Computed values

Compound; Space group; Theory; Result
Nb2S; No. 12; r²SCAN; "interband ε2 (0.5 eV) 80; interband ε2 (0.75 eV) 54; interband ε2 (1 eV) 43; interband ε2 (1.25 eV) 33; interband ε2 (1.5 eV) 29; interband ε2 (2 eV) 22"
Sr7Al10; R-3m; r²SCAN; "interband ε2 (3 eV) 13; interband ε2 (5 eV) 4.6"